Calculated properties

We ran HSE06 ΔSCF on r²SCAN+rVV10 geometries on a surface Ga atom (bonded to 3 O, and to C of the adsorbate; 1.0 Å below the adsorbate-free surface's top heavy atom) beside reacted AlEt3 (split into C4H10Al (on O) and C2H5 (on Ga)) on clean amorphous InGaZnO4 surface (coverage 0.86 per nm²) (remark: its lab check passed, but had no case like this; one small patch, and a learned potential made the glass; other products may be lower) and found that its XPS chemical shift of Ga 2p3/2 from the substrate component is 0.04 eV.
When a surface Ga atom (bonded to 3 N, and to Cl of the adsorbate; 0.1 Å below the adsorbate-free surface's top heavy atom; one of 3 alike) beside the adsorbed product of the step HfCl4 → HfCl3* + Cl* on clean GaN(10-10) (coverage 1.01 per nm²) is calculated with HSE06 ΔSCF on r²SCAN+rVV10 geometries (remark: its lab check passed, but had no case like this; the product may have lower forms), the XPS chemical shift of Ga 2p3/2 from the substrate component is 0.42 eV.
When a Ga atom (bonded to 3 O of the surface) of the adsorbed product of the step O-H* + (O)2GaEt* → (O)3Ga* + C2H6 (earlier: GaEt3 binds at O-H and loses Et as C2H6, then the grafted group loses Et as C2H6 to another O-H) on a-SiO2 functionalized with OH at 4.1 groups/nm² (coverage 0.69 per nm²) is calculated with PBEsol ΔSCF on r²SCAN+rVV10 geometries (remark: not checked against measurements; one small patch, and a learned potential made the glass; the surface is metastable, as it has a lower form; the product may have lower forms), the core-level Ga 2p3/2 binding-energy shift (relative to Ga bonded to 3 C in gaseous GaEt3) is 2.36 eV.
When a Ga atom (bonded to 6 O) of gaseous tris(acetylacetonato)gallium (Ga(acac)3) (isolated molecule) is calculated with PBEsol ΔSCF on r²SCAN+rVV10 geometries (remark: its lab check passed, but lacked some of these elements), the Ga 2p3/2 XPS chemical shift vs. Ga bonded to 3 C in gas-phase TMGa is -0.70 eV.
When a surface Ga atom (bonded to 3 O, and to O of the adsorbate; 0.1 Å below the adsorbate-free surface's top heavy atom; Ga-O 1.81 to 1.87 Å, Ga-adsorbate O 1.87 Å) beside reacted acetic acid (split into C2H3O2 (on Ga) and H (on O)) on beta-Ga2O3 (010) (clean surface) (coverage 0.73 per nm²) is calculated with r²SCAN ΔSCF on r²SCAN+rVV10 geometries (remark: its lab check passed, but had no case like this; the surface is metastable, as it has a lower form; other products may be lower), the XPS chemical shift of Ga 2p3/2 from the substrate component is 0.75 eV, the initial-state contribution to the Ga 2p3/2 core-level shift relative to the substrate peak is 0.60 eV and the final-state (screening) contribution to the Ga 2p3/2 binding energy shift from the substrate line is 0.15 eV.
We ran r²SCAN ΔSCF on r²SCAN+rVV10 geometries on a Ga atom (in C4H10Ga; bonded to 2 C, and to Si of the surface) of reacted GaEt3 (split into C4H10Ga (on Si) and C2H5 (on Si)) on clean Si(100)-p(2×2) surface with asymmetric dimers (coverage 0.85 per nm²) (remark: not checked against measurements; other products may be lower) and found that its core-level Ga 2p3/2 binding-energy shift (relative to Ga bonded to 3 C in gaseous GaEt3) is -0.91 eV, its initial-state part of the Ga 2p3/2 shift (relative to Ga bonded to 3 C in gaseous GaEt3) is 1.18 eV and its final-state (screening) part of the Ga 2p3/2 shift (relative to Ga bonded to 3 C in gaseous GaEt3) is -2.09 eV.
We ran HSE06 ΔSCF on r²SCAN+rVV10 geometries on a surface Ga atom (bonded to 3 As, and to Cl and Hf of the adsorbate; 0.6 Å below the adsorbate-free surface's top heavy atom) beside intact adsorbed HfCl4 on clean GaAs(110) (coverage 0.74 per nm²) (remark: its lab check passed, but had no case like this) and found that its XPS chemical shift of Ga 2p3/2 from the substrate component is 0.28 eV.